Computed values

Crystal; Space group; Case; Method; Remark; Result
cubic TiW; Pm-3m; -; DFT-PBEsol; -; "density of states within about 0.2 eV of the Fermi energy 1.683 states/eV per atom; mean magnitude of the group velocity on the Fermi surface 4.441 10⁵ m/s"
hexagonal LaHg2; P6/mmm; (0001) in-plane biaxial strain of -1%; DFT-r2SCAN; -; lowest q = 0 optical phonon frequency ν_opt (minus sign if imaginary) 44.70 cm-1
monoclinic Ba2Ti2N3F3; Cm; (010) in-plane biaxial strain of +2.4%; PET-MAD-S 1.6 (machine-learned potential); -; volume per atom 15.0 Å3/atom
trigonal MgCu7S6Se2; P3m1; -; DFT (LDA); doubtful: it includes the strain energy of another functional's geometry; E_form -0.38 eV/atom